{"formula": "ZrO2, tetragonal, S.G. P42/nmc, 6.25% of cation sites occupied by Ti", "case": "Zr30Ti2O64 SQS supercell, one configuration, matched to the polar phase's (111) plane at +3% biaxial strain, own lowest-energy orientation", "xc": "r2SCAN+rVV10", "remark": "this method missed its lab check; the tetragonal cell is distorted, and is tetragonal only on average", "average clamped static dielectric constant": 46.4, "zero-frequency out-of-plane permittivity, strain-clamped, with the fourfold axis roughly 55° from the film normal": 29.4, "smallest principal static relative permittivity, strain-clamped": 18.6, "intermediate principal static dielectric constant (strain-clamped)": 35.9, "largest principal static relative permittivity ε^S": 84.8}
{"formula": "gas-phase reaction BH2(iBu) → BH3 + Me2C=CH2", "xc": "PBE0-D3(BJ)//ωB97M-V", "remark": "the same calculation in ωB97M-V missed its lab check; the saddle lies below the separated products", "one-step enthalpic barrier at 298 K [kJ mol⁻¹]": 50.3}
{"formula": "manganese on the Sc sublattice at the Σ5 (310)[001] symmetric tilt grain boundary in L1₂-ordered Al3Sc", "case": "solute coverage 1.89 atoms/nm²", "xc": "r2SCAN + Landauer transport", "remark": "this method missed its lab check on pure metals' clean boundaries; what a magnetic solute adds depends strongly on the functional; may not be converged", "RA_doped − RA_clean [fΩ m²]": 0.34, "specific resistance [fΩ m²]": 2.14, "electron reflection coefficient R (mean) [%]": 55.3, "areal Landauer conductance [×10¹⁵ S/m²]": 0.2588}
{"formula": "gas-phase dissociative ionization e⁻ + GaMe(OMe)2 → GaMe(OMe) + OCH3⁺ (rearranged) + 2 e⁻", "xc": "CCSD(T)//ωB97X-D3(BJ)", "remark": "not checked against measurements", "thermodynamic threshold (T = 0 K) [eV]": 11.15}